DFT results

Si-terminated C54-TiSi2(111) with one Ti atom 1.8 Å below the surface replaced by Ge (unit cell with a < b < c, Ge leaves the site during geometry optimization) was studied in BEEF-vdW on rescaled rev-vdW-DF2 geometries (remark: the same calculation in rev-vdW-DF2 missed its lab check on pure metals; the clean surface is partly reconstructed), where its substitutional energy of Ge at the Ti site (μ_Ge and μ_Ti from the pure solids) equals 3.00 eV and its ΔE_seg (this site minus the equivalent site at 4.7 Å depth) equals -1.39 eV. the Mg_W defect 2.2 Å below the W(110) surface was studied in r2SCAN+rVV10 on rescaled rev-vdW-DF2 geometries (remark: the same calculation in rev-vdW-DF2 missed its lab check on pure metals), where its substitutional energy of Mg at the W site (μ_Mg and μ_W from the pure solids) equals 1.45 eV and its ΔE_seg (this site minus the equivalent site at 4.4 Å depth) equals 0.11 eV. F substituting for one Co atom at a depth of 3.0 Å in Co/Si-terminated CoSi(100) (fluorine relaxes away from the ideal site) was studied in rev-vdW-DF2 (remark: this method missed its lab check on pure metals; the clean slab may be magnetic), where its E_sub (F from HF(g) − ½ H2(g), Co to FM bulk Co) equals 3.13 eV. Mg in place of one Ru atom 0.7 Å below the Ru(10-10) surface was studied in rev-vdW-DF2 (remark: this method missed its lab check on pure metals), where its substitutional energy of Mg at the Ru site (μ_Mg and μ_Ru from the pure solids) equals -0.48 eV and its ΔE_seg (this site minus the equivalent site at 4.6 Å depth) equals -1.13 eV. one Ag atom replacing one Si atom 0.5 Å under the Si-terminated (112) face of MoSi2 in its tetragonal form was studied in BEEF-vdW on rescaled rev-vdW-DF2 geometries (remark: the same calculation in rev-vdW-DF2 missed its lab check on pure metals), where its substitutional energy of Ag at the Si site (μ_Ag and μ_Si from the pure solids) equals 0.54 eV and its ΔE_seg (this site minus the equivalent site at 4.4 Å depth) equals -2.67 eV. Pt in place of one Si atom in the top plane of the Ru/Si-terminated CsCl-type RuSi(110) surface was studied in rev-vdW-DF2 (remark: this method missed its lab check on pure metals), where its substitutional energy of Pt at the Si site (μ_Pt and μ_Si from the pure solids) equals 1.47 eV and its ΔE_seg (this site minus the equivalent site at 4.2 Å depth) equals -1.04 eV. Within RPBE on rescaled rev-vdW-DF2 geometries, As in place of one Si atom 4.1 Å below the Si-terminated NbSi2(10-12) surface (remark: the same calculation in rev-vdW-DF2 missed its lab check on pure metals) is found to have an E_form(As_Si) with respect to AsH3(g) − 3/2 H2(g) and solid Si of -0.01 eV. Mn in place of one Cu atom 3.7 Å below the Cu(110) surface was studied in r2SCAN+rVV10 on rescaled rev-vdW-DF2 geometries (remark: the same calculation in rev-vdW-DF2 missed its lab check on pure metals), where its ΔE_subst with atomic Mn(g) as source and Cu(s) as sink equals -3.30 eV.